Computed values

| Crystal | Symmetry | Case | Theory | Remark | Result |
|---|---|---|---|---|---|
| lone zirconium atom on a free-standing one-layer 1H-MoS2 membrane with a top-side S vacancy dimer | - | at the transition state for crossing the sheet | r²SCAN+rVV10 | - | deformation energy of the sheet 5.35 eV |
| AlN(0001) with 0.75 ML NH2 + 0.25 ML NH3 on the surface Al atoms | - | dimethylbis(methylcyclopentadienyl)hafnium adsorbed, supercell area 1.00 nm², p_gas = 10 Pa | transition-state theory on optB88-vdW//r²SCAN+rVV10 | not checked against measurements; the polar slab has an unscreened field | log10 of the equilibrium fractional coverage by the intact molecule, ignoring reactions (250 °C) -5.3 |
| Be | P63/mmc, #194 | slip by 1/3[-1-123] on the (11-22) plane | r2SCAN | - | slip vector length 4.226 Å |
| surface dissociation of adsorbed N2 to 2 adsorbed N atoms on the silicon-terminated (10-12) facet of NbSi2 | - | - | optB88-vdW//rev-vdW-DF2 | the same calculation in rev-vdW-DF2 missed its lab check | activation barrier from the adsorbed reactant 0.56 eV; energy of the transition state relative to the gas-phase reactant 0.12 eV |
| cleavage of hydrogen from surface-bound RuO3(OH), with RuO4 and H both staying adsorbed, on RuAl(100) terminated by aluminum | - | - | optB88-vdW//rev-vdW-DF2 | this method puts whole depositions too far uphill; the surface itself rearranges | reaction energy (each species adsorbed separately) 0.00 eV |
| slab model of the orthorhombic Pca21 ZrO2 (011) surface (free-standing, 8 cation layers) | - | polar axis c, with 1 × (O²⁻ added on the positive face and O²⁻ taken off on the negative face) per 38 Å² cell | HSE06 on r²SCAN+rVV10 geometries | not checked against measurements; it may have no barrier to the lower form; only metastable | vacuum level at the polarization's positive face minus that at its negative face 1.59 eV |
| gas-phase reaction Al(CH3CH(CH3)O)(CH3)2 + Si(NH2)4 → Al(CH3CH(CH3)O)(CH3)(NH2) + Si(CH3)(NH2)3 | - | second reactant: a molecular model of an amino group; surface modeled: silicon nitride | r²SCAN-D4//ωB97X-D3(BJ) | not checked against measurements; another of the model's groups binds in the highest saddle, which may lie too low | activation enthalpy at 298 K (from separated reactants, singlet path) 24.7 kJ/mol |
| zircon-type HfSiO4 | - | P_Si–H_i center, ground-state configuration in each charge state | r2SCAN | not checked against measurements | lowest principal value of the elastic dipole (positive if it expands the crystal) (charge 0) -3.9 eV; middle principal value of the elastic dipole (positive if it expands the crystal) (charge 0) 0.7 eV; highest principal value of the elastic dipole (positive if it expands the crystal) (charge 0) 4.2 eV |
| a shorted capacitor of wurtzite AlN (0001) between Ir(111) electrodes | - | 8 cation planes thick, fcc Ir strained to fit the film, abrupt single-domain model | TASK on r²SCAN+rVV10 geometries | the same calculation in r2SCAN+rVV10 missed its lab check; includes any change in the interface's bonding | change in the electron barrier on polarization switching (pointing away from the electrode minus toward it) -0.21 eV |
| TaSi2 | P6222, #180 | disorder due to antisite defects, LRO parameter 0.90, ordered = 1, random = 0 | r²SCAN on PBEsol geometries | - | rough share of the projected density of states at the Fermi level (on Ta) 81 %; rough share of the projected density of states at the Fermi level (on Si) 19 % |
| Ag | Fm-3m, #225 | suspended (110)-oriented film, 0.44 nm in thickness,, number of atomic layers: 3, T: 300 K, transport axis: [001] | PBEsol + non-self-consistent spin-orbit coupling on rescaled r²SCAN geometries | not checked against measurements | ballistic conductance per width (Fermi level shifted by -0.2 eV) 4.98 G₀/nm; ballistic conductance per width (Fermi level shifted by -0.1 eV) 5.12 G₀/nm; ballistic conductance per width (Fermi level shifted by +0.1 eV) 5.34 G₀/nm; ballistic conductance per width (Fermi level shifted by +0.2 eV) 5.45 G₀/nm |
| aqueous cleavage of the Si-Si bond of Si(OH)3-SiH2BH3⁻ (a cluster model of boron-doped silicon) by F⁻ | - | 3 additional explicit H₂O, etchant at 1 mol L⁻¹, associative reaction path | PBE0-D3(BJ)/SMD//B3LYP-D4 | this method missed its lab check; the change with temperature is unreliable; continuum solvation is poor at so high a charge | log10 of the Eyring rate per bond in s⁻¹ (80 °C, 1 mol/L of etchant) -5.6 |
| InGaZnO4 with an amorphous structure | - | Ga atom (neighbours O at 1.85, 1.85 and 1.90 Å; H at 1.60 Å; nearest metal Zn at 3.05 Å; 1.6 Å from the defect) at an O vacancy holding one H (charge +1; as H on metal; the missing O was bonded to 1 Ga and 2 Zn; nearest metals Ga at 1.7 Å, Zn at 2.2 Å, Zn at 2.3 Å, Ga at 3.2 Å and Ga at 3.4 Å) | HSE06 on r²SCAN geometries | such values missed their lab check; a learned potential made the glass | quadrupole coupling C_Q of ⁷¹Ga -13.1 MHz; field-gradient asymmetry η 0.58 |
| hydroxylated (010) surface of β-Ga2O3 with terminal and bridging OH densities of 5.8 and 5.8 nm⁻² respectively | - | band of the bend of OH bonded to Ga (mixed with the bend of OH bonded to two Ga; the 4th highest in wavenumber of 4 such; 2 modes per cell), 1.4 nm² per periodic cell | PBEsol | such values missed their lab check in r2SCAN+rVV10 | harmonic wavenumber (intensity-weighted mean) 733 cm-1 |
| Hf at the Σ5 (310)[001] symmetric tilt grain boundary in fcc Cu | - | one solute atom per 0.81 nm² | RPBE | only its sign in r2SCAN was checked against measurements | Rice-Wang change in the work of separation per solute atom (negative if embrittling) (solute left where the cleavage finds it) 1.55 eV |
| aqueous cleavage of the Si-H bond of Si-H on the dimer of a nine-atom cage cut from Si(100) and capped with H (a cluster model of silicon) by water | - | associative route in pure H₂O, 3 explicit waters in addition to the reactants | ωB97M-V/C-PCM//B3LYP-D4 | this method missed its lab check | Gibbs energy barrier at 25 °C (largest rise from the reactants or any minimum reached first) 149.7 kJ/mol; log10 of the Eyring rate per bond in s⁻¹ (25 °C, in pure water) -13.4 |